Task: estimate the DD-PBE0 on HSE06 geometries result for silicon-site nickel (Ni_Si) in zinc-blende SiGe (an ordered alloy, charge -2, spin 1, about C3v symmetry, nucleus: Ni with 4 Ge at 2.33 Å, part of the defect and with the most spin) (remark: not checked against measurements).
Answer: quadrupole coupling eQVzz/h of ⁶¹Ni -35.9 MHz

Task: estimate the PBEsol on HSE06 geometries result for zirconium-site nickel (Ni_Zr) in monoclinic ZrO₂ (#14) (charge +1, spin 1/2, about C1 symmetry, nucleus: Ni with 6 O at 1.84 to 2.05 Å, part of the defect, 1.93 Å from the atom with the most spin) (remark: not checked against measurements; a lower, rearranged state exists).
Answer: quadrupole coupling eQVzz/h of ⁶¹Ni -10.5 MHz

Task: estimate the DD-PBE0 on HSE06 geometries result for boron-site nickel (Ni_B) in zinc-blende BN (charge 0, spin 3/2, about Td symmetry, nucleus: Ni with 4 N at 1.79 Å, part of the defect and with the most spin) (remark: not checked against measurements).
Answer: quadrupole coupling eQVzz/h of ⁶¹Ni 0.00 MHz

Task: estimate the r2SCAN on HSE06 geometries result for Ni on Al's site in wurtzite AlN (P63mc) (charge 0, spin 3/2, about C3v symmetry, nucleus: Ni with 4 N at 1.93 to 1.95 Å, part of the defect and with the most spin) (remark: not checked against measurements).
Answer: quadrupole coupling eQVzz/h of ⁶¹Ni -3.73 MHz

Task: estimate the r2SCAN on HSE06 geometries result for aluminum-site nickel (Ni_Al) in alpha-Al₂O₃ (#167) (charge -1, spin 1, about C3 symmetry, nucleus: Ni with 6 O at 1.98 to 2.07 Å, part of the defect and with the most spin) (remark: not checked against measurements).
Answer: quadrupole coupling eQVzz/h of ⁶¹Ni 0.81 MHz